Simulation summary

formula, symmetry, functional, remark, net magnetization [μB/atom]
Tm6O7Se2, No. 164, r2SCAN, 4f moments left out, 0.00
MgSc2SiO6, No. 146, r2SCAN, -, 0.00